PtAuZn2Ge2 (space group No. 160), substitutional Si on the Ge site (next to 1 Au, 3 Pt and 6 Zn), on 1 of 8 sublattice sites
functional: DFT (PBEsol)
substitution energy: -0.10 eV

HfZr2CN2 (space group No. 156), substitutional O on the N site (next to 3 Hf and 3 Zr), on 1 of 8 sublattice sites
functional: SCAN
remark: doubtful: it includes the strain energy of another functional's geometry
substitution energy: -1.54 eV

TiN (titanium mononitride) (space group No. 139), substitutional Mo on the Ti site, +2.25% (001) epitaxial strain, dopant fraction 1/16
functional: DFT (PBE)
substitution energy: 2.95 eV

alpha-antimony tritelluride, substitutional Mg on the Sb site, on 1 of 14 sublattice sites
functional: rev-vdW-DF2
remark: doubtful
substitution energy: -1.28 eV